DFT results

Crystal, Symmetry, Case, Theory, Remark, Result
Mg4P2O, #139, -, MACE-MPA-0 (machine-learned potential), -, lowest zone-centre optic mode frequency (negative when imaginary) 52.31 cm⁻¹
In3AlNSb3, Amm2, +3% shear strain between [010] and [001], PBEsol, -, lowest zone-centre optic mode frequency (negative when imaginary) 32.97 cm⁻¹
BaMgPH, P63mc, -2% biaxial strain in the (0001) plane, r2SCAN, -, lowest zone-centre optic mode frequency (negative when imaginary) 68.10 cm⁻¹; mean clamped-ion dielectric constant 6.128; zero-frequency electronic refractive index (directional average) 2.475
Mg2CdHgTe4, #156, -, SevenNet-0+D3(BJ) (machine-learned potential), -, lowest zone-centre optic mode frequency (negative when imaginary) 18.33 cm⁻¹
1T-TiSe2, P-3m1, -, r²SCAN+D3(BJ), -, lowest zone-centre optic mode frequency (negative when imaginary) 145.1 cm⁻¹
Ca3AlN3, #123, under uniaxial strain of +2% in the [001] direction, PET-OMAD-S (machine-learned potential), -, lowest zone-centre optic mode frequency (negative when imaginary) 151.9 cm⁻¹
CaFe2Si2N, #139, -, PBEsol, -, lowest zone-centre optic mode frequency (negative when imaginary) 122.7 cm⁻¹
In2AlNAs2, #156, -, HSE06, -, lowest zone-centre optic mode frequency (negative when imaginary) 51.98 cm⁻¹
CaAg, Cmcm, -, HSE06, -, lowest zone-centre optic mode frequency (negative when imaginary) 74.93 cm⁻¹
Sn2As2Te5, P-3m1, +2% biaxial strain in the (0001) plane, LDA, "doubtful: differences from other cells or methods may come from unequal k-meshes, smearings or other settings", lowest zone-centre optic mode frequency (negative when imaginary) -31.02 cm⁻¹
LuNiF6, #148, -, PET-OMat-S (machine-learned potential), -, lowest zone-centre optic mode frequency (negative when imaginary) 87.56 cm⁻¹
K2Li2ZrSe4, #12, -, PET-OMat-S (machine-learned potential), -, lowest zone-centre optic mode frequency (negative when imaginary) 39.48 cm⁻¹
EuAgSF, #129, -, r2SCAN, -, lowest zone-centre optic mode frequency (negative when imaginary) 36.40 cm⁻¹
Ca2NiPtIn4, #38, -, r2SCAN, -, lowest zone-centre optic mode frequency (negative when imaginary) 74.00 cm⁻¹
Sn3SeS5, #156, "(0001) biaxial strain, ε = +1.5%", r²SCAN+D3(BJ), -, lowest zone-centre optic mode frequency (negative when imaginary) 22.02 cm⁻¹
BaCaCdSe3, Cmcm, on the lattice of BaCaCdS3, PBEsol, -, lowest zone-centre optic mode frequency (negative when imaginary) 36.22 cm⁻¹; mean clamped-ion dielectric constant 6.948; zero-frequency electronic refractive index (directional average) 2.636
Cd3MgSeTe3, #160, -, PBEsol, -, lowest zone-centre optic mode frequency (negative when imaginary) 24.20 cm⁻¹
YAlSn, P-6m2, -, r2SCAN, -, lowest zone-centre optic mode frequency (negative when imaginary) -32.41 cm⁻¹
Fe2Co2PtNi, #123, -, EAM (force field), -, lowest zone-centre optic mode frequency (negative when imaginary) 109.2 cm⁻¹
ordered Cd0.5Zn0.5S, #156, "(0001)-plane biaxial strain: +2%, cell clamped out of plane", PBEsol, -, lowest zone-centre optic mode frequency (negative when imaginary) 55.14 cm⁻¹
iodine(V) fluoride, #36, -, rVV10, -, lowest zone-centre optic mode frequency (negative when imaginary) -40.17 cm⁻¹
Sn2PbSi5, #111, under uniaxial strain of -1.5% in the [001] direction, PET-MAD-S 1.6 (machine-learned potential), -, lowest zone-centre optic mode frequency (negative when imaginary) 56.73 cm⁻¹
Ba4Cu, Pm-3m, on the lattice of Ba4Pt, SG4, -, lowest zone-centre optic mode frequency (negative when imaginary) 36.45 cm⁻¹
chalcostibite copper antimony disulphide, #62, "+3.6% uniaxial deformation along [100], cell otherwise fixed", r2SCAN, -, lowest zone-centre optic mode frequency (negative when imaginary) 33.32 cm⁻¹
NbPdSi, #194, -, PBEsol, -, lowest zone-centre optic mode frequency (negative when imaginary) -85.37 cm⁻¹
Ba2CoGa, R3m, +1% uniaxial strain along [11-20], r2SCAN, -, lowest zone-centre optic mode frequency (negative when imaginary) 30.64 cm⁻¹
beta-dimagnesium silicide, -, "(111) biaxial strain, ε = +2%", PBEsol+D3(BJ), -, lowest zone-centre optic mode frequency (negative when imaginary) 278.4 cm⁻¹
K4PtP2S8, P-1, -, MACE-MPA-0+D3(BJ) (machine-learned potential), -, lowest zone-centre optic mode frequency (negative when imaginary) 39.82 cm⁻¹
TiP2O6F2, #147, -, HSE06+D3, -, lowest zone-centre optic mode frequency (negative when imaginary) 69.98 cm⁻¹
Sn4SSeTe2, R3m, +1.2% biaxial strain in the (11-20) plane, PBEsol, -, lowest zone-centre optic mode frequency (negative when imaginary) -30.54 cm⁻¹
Li2CaMgBr4Cl2, #1, under uniaxial strain of -1% in the [010] direction, r2SCAN, -, lowest zone-centre optic mode frequency (negative when imaginary) 58.77 cm⁻¹; mean clamped-ion dielectric constant 3.046; zero-frequency electronic refractive index (directional average) 1.745
ZrZnGa2, #123, under 1.5 GPa pressure, r2SCAN, -, lowest zone-centre optic mode frequency (negative when imaginary) 122.4 cm⁻¹